## cluster of 4 Cu atoms on adsorbate-free Ge(100) in the p(2×2) buckled-dimer reconstruction, lowest form found, unreacted with the surface
r2SCAN+rVV10 results
remark: this method missed its lab check; includes a change of depth between the clusters
energy to split into adsorbed clusters of 2 and 2 atoms: -0.20 eV

## Pt_4 on hydroxylated m-HfO<sub>2</sub>(-111) (2.3 terminal and 2.3 bridging OH groups per nm²), lowest form found, unreacted with the surface
HSE06+D3(BJ)//r2SCAN+rVV10 results
remark: the same calculation in r2SCAN+rVV10 missed its lab check; rests on an intact structure that is metastable against reacting with the surface
energy to split into adsorbed clusters of 2 and 2 atoms: 2.96 eV